Calculated properties

crystal; symmetry; case; functional; calculated smallest direct gap [eV]
tetragonal Lu₂AsPO₈; I4̄m2; (100)-plane biaxial strain: +1.6%; PBE0@PBE; 6.871
In3GaO6; R3; +2.4% biaxial strain in the (0001) plane, other dimensions held; HSEsol; 2.320
GaAlN2; P3m1; -; PBEsol; 2.382
monoclinic GaSc₄YN₆; Cm; (100)-plane biaxial strain: +0.5%; mBJ; 1.446
W3MoSe8; Imm2; +1% biaxial strain in the (001) plane; LDA; 1.283
monoclinic Ga₄CdZnSe₈; C2; lattice fixed to that of ZnCdAl₄Se₈; HSE06@PBE; 2.300
SiSn; F-43m; at 2 GPa; LAK; 1.387
tetragonal Sn₂TiZrBa₄O₁₂; I4/mmm; (100)-plane biaxial strain: +1%; r2SCANh; 3.479